First-principles data

ZrRuTe (#216), temperature: 900, carriers: holes, doping: 19 by DFT (r2SCAN) → mobility of holes at 900 K by AMSET along the second-best axis 13 cm²/(V s), share of polar phonons in the pure crystal's scattering of holes at 900 K 94 %, rate at which polar phonons scatter holes in the pure crystal at 900 K 136.8 per ps, mobility with 10¹⁹ holes per cm³ at 900 K by AMSET 12 cm²/(V s), conductivity with 10¹⁹ holes per cm³ at 900 K by AMSET 20 S/cm, peak power factor with holes at 900 K by AMSET along the best axis 84.2 μW/(cm K²)